hydroxylated m-HfO2(-111) slab with 2.3 singly coordinated and 2.3 bridge-bonded OH groups per nm² of surface, Br atom (bonded to Hf, and to Hf of the surface; one of 3 alike) of intact adsorbed HfBr4, at a coverage of 0.76/nm² / r²SCAN ΔSCF on r²SCAN+rVV10 geometries (remark: not checked against measurements; at best metastable, as a reacted form is lower; a bond of the surface opens) / Br 3d5/2 binding energy shift relative to Br bonded to Hf in gas-phase HfBr4: -2.25 eV / Br 3d5/2 initial-state shift vs. Hf-bound Br in HfBr4(g): -0.95 eV / final-state component ΔE_final of the Br 3d5/2 shift from Br bonded to Hf in HfBr4 gas: -1.30 eV
alpha-quartz SiO2, silicon vacancy defect complexed with interstitial hydrogen, charge 0, spin 1/2, about C1 symmetry, nucleus: O with 1 O at 1.33 Å and 1 Si at 1.71 Å, part of the defect, 1.33 Å from the atom with the most spin / r²SCAN on HSE06 geometries / ¹⁷O nuclear quadrupole coupling e²Qq/h: -12.8 MHz / local spin population from Voronoi analysis: 0.271 electrons
gas-phase negative ion formation via e⁻ + CH2FCN → CHFCN⁻ + H, parent molecule: fluoroacetonitrile / B2GP-PLYP-D3(BJ)//ωB97X-D3(BJ) (remark: not checked against measurements) / E_th (thermochemical, 0 K): 2.33 eV
reaction CoH(CO)(g) + e⁻ → Co(CO)⁺(g) + H(g) + 2e⁻ / B2GP-PLYP-D3(BJ)//ωB97X-D3(BJ) (remark: not checked against measurements) / E_th (thermochemical, 0 K): 9.85 eV
reaction AlH(iPr-amd)* → AlH* + iPr-amd* on Co(0001), iPr-amd: N,N'-diisopropylacetamidinate / rev-vdW-DF2 / d(Al–N) at the transition state for the bond being cleaved: 2.72 angstrom / TS imaginary mode frequency with a frozen slab (absolute value): 74 cm-1 / net Bader charge of the adsorbate at the transition state: 0.26 e / ΔE_ZPE‡ for the forward reaction: -0.01 eV
aqueous-phase [VCl(OH)(H2O)4]+, octahedrally coordinated, triplet spin state / B3LYP-D4/C-PCM with no outer waters / largest harmonic vibrational wave number ν̃: 3817 cm-1
amorphous oxide with a metal composition of In:Ga:Zn = 3:1:2, O atom (bonded to 1 In and 2 Ga; 3.95 Å from the defect) at interstitial H (charge -1; as H on metal; nearest metals In at 1.8 Å, In at 2.1 Å, Zn at 2.6 Å, Ga at 3.1 Å and In at 3.2 Å) / HSE06 on r²SCAN geometries (remark: such values missed their lab check; a learned potential made the glass; usually not the lowest form at this charge) / NQCC C_Q for ¹⁷O: 5.18 MHz
reaction SiH3SiH2* → SiH3* + SiH2* on Si/Ti-terminated C54-TiSi2(131) (axes a < b < c) / harmonic transition-state theory on r²SCAN+rVV10//rev-vdW-DF2 (remark: the same calculation in rev-vdW-DF2 missed its lab check on barriers; an adsorbate has partly split) / base-10 logarithm of the forward reaction rate constant in s⁻¹ at 200 °C: 12.0 / base-10 logarithm of the forward reaction rate constant in s⁻¹ at 300 °C: 12.1 / base-10 logarithm of the forward reaction rate constant in s⁻¹ at 400 °C: 12.2
initially bare TiN(111), ending in Ti, after replacing 3.2 N per nm² by 3 Cl each, surface unit cell of 0.93 nm² / r²SCAN+rVV10 (remark: from a provisional projection; r2SCAN+rVV10's magnetism here may be an artefact) / ICOHP_avg,before of retained Ti–N back bonds for surface Ti that ends up bonded to 2 added Cl: -3.16 eV / avg. ICOHP (Ti–N back bonds, intact), after modification, surface Ti bound to 2 added Cl: -3.45 eV
diamond cubic Si (Fd-3m), V on Si's site, charge -1, 2 unpaired electrons, no free-carrier scattering, 1e20 defects/cm³ / r²SCAN + T-matrix and Boltzmann transport (remark: this method missed its lab check on dopants that give free carriers; leaves out scattering by the defect's spin or reorientation) / mean phonon-defect scattering rate at 1 THz (force-constant perturbation only): 0.17 ns⁻¹ / mean phonon-defect scattering rate at 1.5 THz (force-constant perturbation only): 0.93 ns⁻¹ / mean phonon-defect scattering rate at 2 THz (force-constant perturbation only): 3.4 ns⁻¹ / mean phonon-defect scattering rate at 3 THz (force-constant perturbation only): 43 ns⁻¹ / mean phonon-defect scattering rate at 4 THz (force-constant perturbation only): 210 ns⁻¹ / mean phonon-defect scattering rate at 6 THz (force-constant perturbation only): 100 ns⁻¹
tantalum impurity occupying the titanium site at a head-to-tail 90° domain wall parallel to (101) in the tetragonal phase of PbTiO3, defect coordinates (0.5, 0.5, 0.5) referred to the nonpolar parent cell, charge q = +1, wall coverage of one defect per 89 Å² / PBEsol on r²SCAN+rVV10 geometries (remark: not checked against measurements; the periodic cell distorts the wall's potential step; uncorrected for its images' field, which can attract the wall) / domain-wall binding energy of the defect (positive = bound): 0.078 eV / unsigned energy difference of the defect between the two domains: 0.003 eV
amorphous Si3N4 with 4.3×10¹⁴ cm⁻² NH2 and 4.3×10¹⁴ cm⁻² NH, (diethylamino)trimethylsilane adsorbed, 1.16 nm² surface unit cell / transition-state theory on optB88-vdW//r²SCAN+rVV10 (remark: not checked against measurements; one patch of a glass that a learned potential made; the slab has a lower form) / Arrhenius E_a for molecular desorption at 250 °C: 0.88 eV / log10 of the rate coefficient for molecular desorption in s⁻¹ at 150 °C: 7.6 / log10 of the rate coefficient for molecular desorption in s⁻¹ at 250 °C: 9.6 / log10 of the rate coefficient for molecular desorption in s⁻¹ at 350 °C: 11.0 / log10 of the rate coefficient for molecular desorption in s⁻¹ at 450 °C: 11.9
SiO2 on Si(001) under 1.5% biaxial tension, Si atom (bonded to 4 O at 1.62 to 1.64 Å; 5.4 Å from the defect's centre; 4.0 Å into the amorphous SiO2 from the interface) at interstitial H (charge +1; 4.7 Å into the amorphous SiO2 from the interface) in a stack / HSE06 (remark: one small model of the interface) / ground-state IAO charge of Si: 1.86 e
gaseous Rh(EtCp)(C2H4)2, name: (ethylcyclopentadienyl)bis(ethylene)rhodium / B2GP-PLYP-D3(BJ)//ωB97X-D3(BJ) (remark: not checked against measurements) / VIE: 7.21 eV / AIE: 6.85 eV
gas-phase ion-pair formation e⁻ + AuMe2 → AuMe⁺ + CH3⁻ + e⁻ / ωB97M-V//ωB97X-D3(BJ) (remark: not checked against measurements) / E_th (thermochemical, 0 K): 10.23 eV
amorphous ternary oxide containing indium and gallium in a mole ratio of 1 to 5, O atom (bonded to 3 Ga; 3.75 Å from the defect) at interstitial H (charge -1; as a hydroxyl; nearest metals Ga at 2.3 Å, Ga at 2.4 Å, In at 2.6 Å, Ga at 2.8 Å and Ga at 3.0 Å) / r2SCAN (remark: such values missed their lab check; a learned potential made the glass; metals trap two of the electrons, and in HSE06 such forms are almost never as stable as charge +1) / NQCC C_Q for ¹⁷O: 5.62 MHz / EFG asymmetry parameter η: 0.59
amorphous oxide with a metal composition of In:Ga:Zn = 1:3:2, Zn atom (bonded to 5 O; 3.94 Å from the defect) at an O vacancy holding two H (charge +2; as one H on metal and a hydroxyl; the missing O was bonded to 2 In, 1 Ga and 1 Zn; nearest metals Ga at 1.7 Å, In at 2.2 Å, Zn at 2.6 Å, In at 2.7 Å and Ga at 3.7 Å) / LAK on r²SCAN geometries (remark: such values missed their lab check; a learned potential made the glass) / ⁶⁷Zn NMR quadrupolar coupling parameter C_Q: 10.5 MHz
low-density amorphous structure of InGaZnO4 at 5.24 grams per cubic centimetre, O atom (bonded to 2 Ga and 1 Zn; 2.63 Å from the defect) at an O vacancy holding one H (charge -1; as H on metal; the missing O was bonded to 2 Ga and 1 Zn; nearest metals Ga at 1.8 Å, Ga at 1.9 Å, Zn at 2.4 Å, Zn at 3.1 Å and Zn at 3.3 Å) / HSE06 on r²SCAN geometries (remark: such values missed their lab check; a learned potential made the glass; metals trap two of the electrons, and in HSE06 such forms are almost never as stable as charge +1) / NQCC C_Q for ¹⁷O: 5.69 MHz
loss of O from cyclo[CH(O)CHCHCHCHCH](a) to yield C6H6(a) + O(a) on Ir(111) / harmonic transition-state theory on RPBE//rev-vdW-DF2 / base-10 logarithm of the forward reaction rate constant in s⁻¹ at 200 °C: -1.0 / base-10 logarithm of the forward reaction rate constant in s⁻¹ at 300 °C: 1.5 / base-10 logarithm of the forward reaction rate constant in s⁻¹ at 400 °C: 3.3 / log10(k_rev/s⁻¹) at 300 °C, per site at unit coverages: -2.8
fourth intermediate in the aqueous cleavage of the Si-N bond of Si(OSiH3)(NH2)2-NHSiH3 (a cluster model of silicon oxynitride) by HF with H3O⁺, 3 further explicit waters, etchant at 1 mol/L, its parts already together, associative path; at this point: adduct / ωB97M-V/SMD//B3LYP-D4 / WBI(Si–N_leaving): 0.63 / q_IAO(central Si): 1.80 e / IAO-derived partial atomic charge on the N being displaced: -1.15 e / WBI of the newly formed Si–F bond: 0.50
the aqueous equilibrium [Zr(OH)4(H2O)2] + CH2O2 ⇌ [Zr(CHO2)(OH)3(H2O)2] + H2O, ligand, in any protonation state: formate / PBE0-D3(BJ)/SMD//B3LYP-D4 with 12 explicit outer waters (remark: not checked against measurements, and ωB97M-V/SMD's mean absolute error on binding constants is 1.8 log units) / decadic logarithm of K_eq at 25 °C: 5.3
gaseous SnH3F / PBE0-D3(BJ) / μ: 2.75 D / highest occupied molecular orbital eigenvalue, ε_HOMO: -9.40 eV / calculated frontier orbital energy gap: 8.45 eV / E_ZPVE: 57.5 kJ mol⁻¹ / S°(298 K): 265 J/(mol K) / harmonic wavenumber of the most intense infrared absorption: 1971 cm-1
aqueous cleavage of the Si-C bond of Si(OH)3-CH2NH2 (a cluster model of a low-k film, as made or after a plasma) by HF, 1 M etchant, 3 more waters treated explicitly, associative channel / DLPNO-CCSD(T)/CBS//B3LYP-D4 plus ωB97M-V/SMD solvation (remark: this method missed its lab check) / Gibbs free energy of association of the separated reactants into the reactant complex at 25 °C: -29.7 kJ mol⁻¹ / Gibbs free energy of the first transition state (Si-F bond formation) relative to the separated reactants at 25 °C: -4.5 kJ mol⁻¹ / free energy ΔG of the reaction intermediate referenced to infinitely separated reactants (adduct, 25 °C): -25.8 kJ mol⁻¹ / relative free energy of TS2 at 25 °C (Si-C cleavage and H transfer, separated reactants taken as zero): 78.2 kJ mol⁻¹ / Gibbs free energy of the product complex relative to the separated reactants at 25 °C: -130.9 kJ mol⁻¹
amorphous In2O3, In atom (bonded to 5 O at 2.08 to 2.29 Å), defect-free, melt-quenched sample 1 / HSE06 on r²SCAN geometries (remark: such values missed their lab check, which had only other elements; a learned potential made the glass; the sign means little, as η is near 1) / indium-115 quadrupolar coupling C_Q: 115 MHz
aluminum arsenide AlAs, tin dopant on an aluminum site, charge state +1, free-carrier scattering neglected, defect concentration 1 × 10²⁰ cm⁻³ / PBEsol (partly with r²SCAN force constants) + T-matrix and Boltzmann transport (remark: the same calculation in r2SCAN missed its lab check on dopants that give free carriers; the defect's scattering is probably a little low) / suppression of the phonon thermal conductivity at 300 K: 54 % / excess thermal resistivity at 300 K: 16 m K/kW
[Cu(C2H3N)(H2O)5]²⁺ in aqueous solution, octahedral, doublet, ligand bound by 1 N; ligand, in any protonation state: acetonitrile / ωB97M-V/SMD//B3LYP-D4 with no outer waters / highest occupied MO energy: -11.195 eV / LUMO energy (may be a diffuse state): -1.202 eV / implicit solvation energy: -844.1 kJ mol⁻¹ / μ (center-of-mass origin): 6.68 D
gas-phase ion-pair formation e⁻ + HfCp2Br → HfCpBr⁺ + Cp⁻ + e⁻ / ωB97M-V//ωB97X-D3(BJ) (remark: not checked against measurements) / E_th (thermochemical, 0 K): 9.31 eV
the gas-phase reaction La(hfac)3 + H2O → La(OH)(hfac)2 + Hhfac, hfac: hexafluoroacetylacetonato / PBE0-D3(BJ) (remark: not checked against measurements) / ΔH_298K for the reaction: 89.8 kJ mol⁻¹ / reaction entropy at a temperature of 298 K and a pressure of 1 bar: 54 J/(mol K)
the reaction BHF2* → BF2* + H* on Ru(0001) / optB88-vdW//rev-vdW-DF2 (remark: not checked against measurements) / reaction energy with each species adsorbed separately: -0.12 eV
gaseous SiOI2, name: diiodooxosilicon / ωB97M-V//ωB97X-D3(BJ) / I 5p weight in the excess-electron MO of the relaxed anion: 34 % / Si 3s weight in the excess-electron MO of the relaxed anion: 25 % / Si 3p weight in the excess-electron MO of the relaxed anion: 20 % / O 2p weight in the excess-electron MO of the relaxed anion: 15 % / added-electron orbital character not attributable to occupied free-atom shells (geometry-optimized anion): 5 % / RMS orbital radius of the additional electron in the relaxed negative ion: 2.3 angstrom
wz-GaN with a cation-site In concentration of 33.3%, uniform switching path through layered-hexagonal, (0001) film, ε_biax = +3%, one quasirandom Ga32In16N48 cell / r2SCAN (remark: not checked against measurements) / ΔE_sw (switching barrier): 381.4 meV per formula unit / energy difference between the reversed and initial states at fixed dopant positions: 0.2 meV per formula unit / P_sp (half the switching charge along c): 112.3 μC cm⁻²
Al(CH3)2Br adsorbed on Mo(321) / optB88-vdW//rev-vdW-DF2 (remark: the same calculation in rev-vdW-DF2 missed its lab check; some starts fell apart, so it may be short-lived) / ΔE_ads (negative for stable adsorption): -2.79 eV / formation energy relative to Al(s), HBr(g), CH4(g) and H2(g): -2.85 eV